{"formula": "YbRh2Si2", "sg": "I4/mmm", "xc": "SG4", "DOS near EF (about ±0.4 eV) [states/eV per atom]": 0.346}
{"formula": "tetragonal Al5 Pd1", "sg": "I4/mcm", "case": "Zn_Pd center, substituted fraction x = 1/8", "xc": "mBEEF", "DOS near EF (about ±0.4 eV) [states/eV per atom]": 0.254}
{"formula": "monoclinic O2 Sc5", "sg": "C2/c", "xc": "PBEsol", "DOS near EF (about ±0.4 eV) [states/eV per atom]": 1.057, "G_VRH [GPa]": 57.87, "Hill-averaged Young's modulus [GPa]": 146.0, "Voigt-Reuss-Hill Poisson ratio ν_VRH": 0.262}
{"formula": "cubic Co1 Ni5 S8", "sg": "F-43m", "xc": "r2SCAN+rVV10", "DOS near EF (about ±0.4 eV) [states/eV per atom]": 0.529}
{"formula": "monoclinic Ge1 Ni5 Pt1 Si5", "sg": "Pm", "xc": "HSE06", "DOS near EF (about ±0.4 eV) [states/eV per atom]": 0.209}
{"formula": "Ti₂InN MAX phase", "xc": "optB86b-vdW", "DOS near EF (about ±0.4 eV) [states/eV per atom]": 0.542}
{"formula": "tetragonal Ag1 Ca1 Ge1 Ni1", "sg": "P4/nmm", "case": "Si_Ge center, substituted fraction x = 1/8", "xc": "GAM", "DOS near EF (about ±0.4 eV) [states/eV per atom]": 0.605}
{"formula": "rhombohedral S7 Se1 Ta4", "sg": "R3m", "xc": "rVV10", "DOS near EF (about ±0.4 eV) [states/eV per atom]": 0.475, "G_VRH [GPa]": 22.33, "Hill-averaged Young's modulus [GPa]": 57.57, "Γ-point frequency of the computational cell's topmost phonon branch [1/cm]": 353.9, "mixing energy relative to TaSe₂ and TaS₂ in the R-3m structure [meV/atom]": 0.482, "Voigt-Reuss-Hill Poisson ratio ν_VRH": 0.289}
{"formula": "orthorhombic Cu1 Si1 Zr1", "sg": "Pnma", "xc": "PBEsol", "DOS near EF (about ±0.4 eV) [states/eV per atom]": 0.446}
{"formula": "tetragonal Mn1 Pd3 Pt4", "sg": "I4/mmm", "xc": "r2SCAN", "DOS near EF (about ±0.4 eV) [states/eV per atom]": 0.952, "spin polarization ratio near the Fermi energy [%]": 6.15, "maximum local spin moment [Bohr magnetons]": 4.014}
{"formula": "monoclinic Nb1 Pd5", "sg": "C2/m", "xc": "rMS-RPBEl", "DOS near EF (about ±0.4 eV) [states/eV per atom]": 0.788}
{"formula": "tetragonal Ca5 Ga2 In1", "sg": "I4/mcm", "case": "Zn_Ga center, x_Zn = 12.5%", "xc": "r2SCAN+D3(BJ)", "DOS near EF (about ±0.4 eV) [states/eV per atom]": 0.737}
{"formula": "rhombohedral Au4 Y1 Zn3", "sg": "R-3m", "case": "Zr_Y center, substituted fraction x = 1/4", "xc": "PBEsol", "DOS near EF (about ±0.4 eV) [states/eV per atom]": 0.374}
{"formula": "trigonal tantalum disilicide", "sg": "P3₁12", "case": "W_Si center, substituted fraction x = 1/18", "xc": "OFR2", "DOS near EF (about ±0.4 eV) [states/eV per atom]": 0.336}
{"formula": "rhombohedral Ca3 In1 Pt8", "sg": "R3m", "case": "Sn_In center, substituted fraction x = 1/4", "xc": "BEEF-vdW", "DOS near EF (about ±0.4 eV) [states/eV per atom]": 0.487}
{"formula": "cubic Bi1 Zr1", "sg": "P2₁3", "case": "neutral V_Bi center, simulation box of 32 atoms", "xc": "r2SCAN+D3(BJ)-ATM+SOC", "DOS near EF (about ±0.4 eV) [states/eV per atom]": 0.585}